Computed values

Compound	Space group	System	Method	Remark	Result
Mo2SnS6	No. 156	point defect Te_S (site 5 of 6), substituted fraction x = 1/24	HSE06+D3(BJ)	-	calculated largest spacing between adjacent energy levels near the Fermi level 0.457 eV; calculated HOMO-LUMO energy gap ΔEHL 0.457 eV
(10-10) Hf2AsP surface	No. 166	5.3 Å slab	r2SCAN meta-GGA	doubtful: it includes the strain energy of another functional's geometry	surface energy 1.93 J m⁻²
ZrMnGe2	No. 129	-	DFT (PBEsol)	-	ΔEf -0.56 eV atom⁻¹
CdFeGe2O6	No. 15	-	HSE06 hybrid DFT	-	net magnetic moment μ 0.40 μ_B/atom